{"formula": "transition state of the gas-phase silylation Ir(acac)(CO)2 + SiHCl3 → Ir(SiCl3)(CO)2 + Hacac", "case": "singlet path, step 2 of 2; Hacac: acetylacetone (enol), acac: acetylacetonate", "xc": "ωB97X-D3(BJ)", "magnitude of the imaginary frequency [cm-1]": 162, "Ir-H distance (additional bond between the two reactants) [Å]": 1.53, "Ir-H Mayer bond order (additional bond between the two reactants)": 0.87, "total Hirshfeld charge on the first reactant's atoms [e]": 0.09}
{"formula": "dissociation of adsorbed CH3CCHCCH3 into adsorbed CH3CCHCCH2 and H on the Al/Sc-terminated Al3Sc(111) surface", "xc": "r²SCAN+rVV10//rev-vdW-DF2", "remark": "not checked against measurements", "reaction energy (each species adsorbed separately) [eV]": 0.46}
{"formula": "AlF adsorbed on the Mo (111) facet", "xc": "rev-vdW-DF2", "zero-point energy change on adsorption [eV]": 0.04, "net Bader charge on the adsorbate [e]": 0.06, "work function change on adsorption (one adsorbate per 1.2 nm²) [eV]": 0.17, "highest harmonic wavenumber of the adsorbate [cm-1]": 535}
{"formula": "fragmentation of a free FeH molecule into the Fe⁻ anion and atomic hydrogen upon electron capture", "xc": "CCSD(T)//ωB97X-D3(BJ)", "remark": "not checked against measurements; spin-contaminated", "thermochemical threshold energy at 0 K [eV]": 1.85}
{"formula": "the gas-phase dissociation InI2 → InI + I", "xc": "CCSD(T)//ωB97X-D3(BJ)", "remark": "not checked against measurements", "bond dissociation energy at 0 K [eV]": 0.90}
{"formula": "the reaction H2O* + O* → 2 OH* on Al/Ni-terminated NiAl(110)", "xc": "rev-vdW-DF2", "remark": "this method missed its lab check", "activation barrier from the separately adsorbed reactants [eV]": 0.26}
{"formula": "Heusler InNi2Zr", "xc": "RPBE + Boltzmann transport with electron-phonon scattering", "remark": "the same calculation in r2SCAN missed its lab check on Hall coefficients for a constant mean free path", "ordinary weak-field Hall coefficient at 295 K (negative if electron-like) [×10⁻¹⁰ m³/C]": -0.373, "phonon-limited Hall mobility at 295 K [cm²/(V s)]": 0.82}
{"formula": "AlH2–N(CH3)2 bond cleavage in adsorbed AlH2(N(CH3)2), leaving AlH2* and N(CH3)2*, on the Al/Ir-terminated (110) surface of IrAl", "xc": "harmonic transition-state theory on optB88-vdW//rev-vdW-DF2", "remark": "the same calculation in rev-vdW-DF2 missed its lab check on barriers", "log10 of the reaction probability per collision from the gas (300 °C)": 0.0}
{"formula": "MoSi2-type Zr2Pd", "sg": "I4/mmm", "case": "r2SCAN structure", "xc": "HSE06 + Boltzmann transport with a constant mean free path", "remark": "not checked against measurements", "transverse orbital magnetoresistance Δρ/ρ (averaged over three axes, with field times mean free path at 100 T nm) [%]": 0.56, "transverse orbital magnetoresistance Δρ/ρ (averaged over three axes, with field times mean free path at 1000 T nm) [%]": 24, "longitudinal orbital magnetoresistance Δρ/ρ (averaged over three axes, with field times mean free path at 100 T nm) [%]": 0.29, "longitudinal orbital magnetoresistance Δρ/ρ (averaged over three axes, with field times mean free path at 1000 T nm) [%]": 12}
{"formula": "dissociation of Ru(acac)2* into Ru(acac)* and acac* on the Ru(0001) surface", "case": "acac: acetylacetonate", "xc": "RPBE//rev-vdW-DF2", "remark": "this method puts whole depositions too far uphill", "reaction energy (each species adsorbed separately) [eV]": -1.00}
{"formula": "electron-impact cracking of Mg(CF3)2 gas to Mg(CF3)⁺ + CF3 + 2e⁻", "xc": "r²SCAN-D4//ωB97X-D3(BJ)", "remark": "not checked against measurements", "thermochemical threshold energy at 0 K [eV]": 10.01}
{"formula": "exchange reaction AlF3(g) + Al(CH3)3(g) → Al(CH3)F2(g) + Al(CH3)2F(g)", "xc": "CCSD(T)//ωB97X-D3(BJ)", "remark": "not checked against measurements", "reaction enthalpy at 298 K [kJ/mol]": -34.2}